Simulation summary

crystal & case & functional & remark & result \\
\hline
transition state of the gas-phase oxidative addition Rh(Me-amd)(CO)2 + Cl2 → Rh(Me-amd)Cl2(CO)2 & singlet path; Me-amd: N,N'-dimethylacetamidinate & ωB97X-D3(BJ) & spin-contaminated & Cl-Cl distance (breaking bond) 2.58 Å; Cl-Cl Mayer bond order (breaking bond) 0.45; Rh-Cl distance (shorter forming bond) 2.50 Å; Rh-Cl Mayer bond order (shorter forming bond) 0.64; Rh-Cl distance (longer forming bond) 3.12 Å; Rh-Cl Mayer bond order (longer forming bond) 0.17 \\
gas-phase oxidative addition Ru(PhEt) + Cl2 → Ru(PhEt)Cl2 & PhEt: ethylbenzene & ωB97X-D3(BJ) & - & Cl-Cl distance (reacting bond in the second reactant) 1.98 Å; Cl-Cl Mayer bond order (reacting bond in the second reactant) 1.10; Hirshfeld charge on the Cl at the reaction site in the second reactant 0 e \\